Formula & Functional & Remark & Activation barrier from the adsorbed reactant [eV] \\
\hline
the reaction CH3CH2C* → CH3CHC* + H* on Si-terminated PtSi(011) (axes b < a < c) & r2SCAN+rVV10//rev-vdW-DF2 & the same calculation in rev-vdW-DF2 missed its lab check; the surface itself rearranges & 0.84 \\